Y2Pt3PdZn2 (P3m1); PET-OMAD-S (machine-learned potential); E_form: -0.91 eV atom⁻¹
WCo₇ (Fm3̄m, #225); OFR2 (remark: doubtful: it includes the strain energy of another functional's geometry); E_form: 0.07 eV atom⁻¹
InAl₄P₄N (Imm2, #44); SevenNet-l3i5 (machine-learned potential); E_form: -0.51 eV atom⁻¹
TaTe3Se (Ama2); SevenNet-l3i5 (machine-learned potential); E_form: -0.36 eV atom⁻¹
Sb₄SeS₂ (R3̄m, #166); rVV10; E_form: -0.21 eV atom⁻¹
W₂CoAl₃ (R3̄m, #166); SevenNet-l3i5 (machine-learned potential); E_form: -0.22 eV atom⁻¹
Cs₃NaS₄ (Immm, #71); MS2 (remark: doubtful: it includes the strain energy of another functional's geometry); E_form: -1.03 eV atom⁻¹
Ca₂Au₁₀AlGa (P4̄m2, #115); SevenNet-0 (machine-learned potential); E_form: -0.46 eV atom⁻¹
ZrNb₂Si₂C₅ (P3m1, #156), P3m1 atomic arrangement with 10% mixed pairs; BEEF-vdW (remark: doubtful: it includes the strain energy of another functional's geometry); E_form: -0.01 eV atom⁻¹
Ag₆SbPTe₆ (R3m, #160); MACE-MPA-0 (machine-learned potential); E_form: -0.03 eV atom⁻¹
Nb₂Ga₃ (P1̄, #2); DFT (PBEsol) (remark: doubtful: it relaxed to a cell whose proportions differ from the given one's by over 8%); E_form: -0.29 eV atom⁻¹
ScTiNi (Pnma, #62); hybrid DFT (HSE06); E_form: -0.38 eV atom⁻¹
WMo₂Si₂C₅ (P3m1, #156); MS2 (remark: doubtful: it includes the strain energy of another functional's geometry); E_form: 0.44 eV atom⁻¹
triiron tetrasulfide (C2/m, #12); DFT (PBEsol); E_form: -0.57 eV atom⁻¹
WAlSe₄ (Cmmm, #65); DFT (r2SCAN); E_form: -0.38 eV atom⁻¹
TaMoW₄ (C2/m, #12); DFT (r2SCAN); E_form: -0.07 eV atom⁻¹
Ga4BNAs4 (Imm2); DFT (r2SCAN); E_form: -0.05 eV atom⁻¹
In₂Ga₃Al₃As₈ (P3m1, #156), P3m1 atomic arrangement with 40% mixed pairs; DFT (r2SCAN); E_form: -0.47 eV atom⁻¹
SnGe₃Se₂Te₂ (Pm, #6); rev-vdW-DF2; E_form: -0.20 eV atom⁻¹
Mn₂Zn₃Al₃ (Pmmm, #47); DFT (r2SCAN); E_form: -0.19 eV atom⁻¹
HfTiZr₄Ga₄ (P4/m, #83); DFT (r2SCAN); E_form: -0.61 eV atom⁻¹
lutetium oxysulphide (P3̄m1, #164); DFT (PBEsol); E_form: -3.23 eV atom⁻¹
Hf4InC2Bi (P-6m2); DFT-LDA; E_form: -0.74 eV atom⁻¹
HfSi₅C₃Ge₃ (P3m1, #156); PET-MAD-S 1.6 (machine-learned potential); E_form: 0.20 eV atom⁻¹
Hf₃ScAs₂ (P4̄m2, #115); DFT (r2SCAN); E_form: -0.79 eV atom⁻¹
Ga₃Al₄As₆Sb (Imm2, #44); hybrid DFT (HSE06); E_form: -0.51 eV atom⁻¹
Hg4Mg2SeTe5 (Cm); DFT (PBEsol); E_form: -0.39 eV atom⁻¹
Fe₃AlB₄ (Pmmm, #47); DFT (PBEsol); E_form: -0.34 eV atom⁻¹
Hf₃MoCo₂Ge₃ (Amm2, #38); DFT (r2SCAN); E_form: -0.58 eV atom⁻¹
InSc7N8 (R-3m); GAM (remark: doubtful: it includes the strain energy of another functional's geometry); E_form: -1.02 eV atom⁻¹
NaHSe (P4/nmm); RPA@r2SCAN; E_form: -0.70 eV atom⁻¹ [experimental value: NaHSe (II, R-3m): formation enthalpy -27.8 kcal/mol]
ScAu₄Sn (F4̄3m, #216); DFT (r2SCAN); E_form: -0.25 eV atom⁻¹